Simulation summary

Sc$_{2}$In$_{2}$AlGa$_{3}$O$_{12}$ in #146 by revTPSS -> computed band-gap energy 2.83 eV
In$_{2}$GaSe$_{4}$ in #156, sheet, 1 layer by PBE+D3(BJ) (remark: doubtful) -> work function 4.12 eV
(11$\bar{2}$0) NaAuTe surface in #194, 9.4 Å film by PBE -> average nearest-neighbor distance 2.781 Å, slab thickness between the outermost nuclei 7.915 Å, shortest interatomic contact 2.619 Å
SrPbTi$_{2}$O$_{6}$ in #25, N substitutional on O (site 2 of 4), 8.33% N by HSEsol (remark: doubtful) -> computed max. energy gap near E$_{F}$ 1.242 eV; vs measured: Pb0.5Sr0.5TiO3 (alloy): optical gap = 3.55 eV (film)
SnBiSbTe4 in R3m, neutral Bi vacancy, 28-atom cell, from the pure elements by LDA -> formation energy E$_{f}$ 1.62 eV
KReO4 in C2/c, neutral H interstitial, 24-atom cell by PBEsol (remark: doubtful) -> max. atomic spin moment m$_{s}$ 0.595 μB
Sn$_{2}$Pb$_{2}$SSe$_{2}$Te in #47 by PBE (remark: doubtful: the cell and its end members may not have kept one structure) -> energy relative to the composition-weighted average of Pb$_{4}$SSe$_{2}$Te and Sn$_{4}$SSe$_{2}$Te in their Pmmm forms 6.748 meV/atom
ordered Sn$_{0.5}$Si$_{0.5}$C in #186, Bi substitutional on Sn, 12.5% Bi by rSCAN (remark: doubtful) -> net spin magnetic moment per cell 0.939 μB
(11$\bar{2}$0) ordered Cd$_{0.5}$Hg$_{0.5}$S surface in #160, 8.4 Å film by LAK -> VBM depth below vacuum 6.17 eV
WMoS$_{3}$O in #38 by r²SCAN -> ΔE$_{f}$ -0.81 eV per atom
Bi$_{3}$SbS$_{2}$Te$_{4}$ in #8, sheet, 1 layer by r2SCAN+D3(BJ) (remark: doubtful) -> electron affinity 4.26 eV
(0001) 4H-germanium surface, 6.6 Å film, hydrogen-capped by PBEsol -> electron affinity 3.90 eV
ordered Sn$_{0.5}$Si$_{0.5}$O$_{2}$ in #113, neutral Sn-on-Si antisite defect, 24-atom cell, from the pure elements by PBEsol (remark: doubtful) -> formation energy E$_{f}$ 3.65 eV
In4TeSeS2 in Cm, no. 8, two-dimensional crystal, 2 layers by HSE06@PBE (remark: doubtful) -> VBM depth below vacuum 5.81 eV
Zr$_{2}$CoNiSi$_{4}$ in #6, Hf substitutional on Zr (next to 2 Ni, 7 Si and 4 Zr), 12.5% Hf by PBEsol -> lattice parameter along the a axis 5.196 Å, cell parameter along the b axis 3.684 Å, cell length c 6.105 Å, mean distance between the dopant and its 13 nearest neighbours 2.978 Å, atomic volume change ΔΩ/Ω$_{0}$ -0.076 %
(110) Hf$_{5}$CN$_{4}$ surface in #87, 20.4 Å film by vdW-DF-cx -> work function 2.29 eV